Crystal & Space group & Method & Result & experiment \\
\hline
NaTlSe2 & R-3m & r2SCAN & ρ 6.29 g cm⁻³; formation energy ΔEcp relative to the most competing phases 37 meV atom⁻¹; atomisation energy per atom 2.71 eV atom⁻¹ & - \\
L12 hafnium trialuminide & - & r2SCAN & ρ 6.43 g cm⁻³; formation energy ΔEcp relative to the most competing phases 30 meV atom⁻¹; atomisation energy per atom 4.69 eV atom⁻¹; density of states at the Fermi level 0.41 per eV per atom & HfAl3 (I4/mmm): density 6.31 g/cm³ (X-ray) \\
L21-Ni2TiAl & - & PBEsol & ρ 6.45 g cm⁻³; density of states at the Fermi level 0.88 per eV per atom & density 6.38 g/cm³ (DO3) \\
cesium hexafluorogermanate (Cs2GeF6) & P-3m1 & r2SCAN & ρ 4.61 g cm⁻³; formation energy ΔEcp relative to the most competing phases 6 meV atom⁻¹; atomisation energy per atom 4.18 eV atom⁻¹ & Cs2GeF6 (I1_1, Fm-3m): density 4.1 g/cm³ \\
zinc hexafluorostannate (ZnSnF6) & Fm-3m & PBEsol & ρ 3.91 g cm⁻³ & - \\
Au2TiAl & Fm-3m & PBEsol & ρ 12.01 g cm⁻³; density of states at the Fermi level 0.54 per eV per atom & - \\
full-Heusler Fe2VAl & - & r2SCAN & ρ 6.96 g cm⁻³; formation energy ΔEcp relative to the most competing phases -49 meV atom⁻¹; atomisation energy per atom 4.66 eV atom⁻¹ & - \\
β″-MgAl3 & - & r2SCAN & ρ 2.53 g cm⁻³; formation energy ΔEcp relative to the most competing phases 18 meV atom⁻¹; atomisation energy per atom 3.11 eV atom⁻¹; density of states at the Fermi level 0.33 per eV per atom & - \\
NaZnP & P4/nmm & r2SCAN & ρ 3.56 g cm⁻³; formation energy ΔEcp relative to the most competing phases 21 meV atom⁻¹; atomisation energy per atom 2.51 eV atom⁻¹ & - \\
YCuS2 & P3m1 & r2SCAN & ρ 4.44 g cm⁻³; formation energy ΔEcp relative to the most competing phases 5 meV atom⁻¹; atomisation energy per atom 5.08 eV atom⁻¹ & - \\
OsAs2 & I4/mcm & r2SCAN & ρ 11.51 g cm⁻³; formation energy ΔEcp relative to the most competing phases 568 meV atom⁻¹; atomisation energy per atom 4.33 eV atom⁻¹; density of states at the Fermi level 0.44 per eV per atom & OsAs2 (omeiite, Pnnm): density 11.21 g/cm³ \\
ScAu2Al & Fm-3m & r2SCAN & ρ 11.01 g cm⁻³; formation energy ΔEcp relative to the most competing phases 30 meV atom⁻¹; atomisation energy per atom 4.35 eV atom⁻¹; density of states at the Fermi level 0.44 per eV per atom & - \\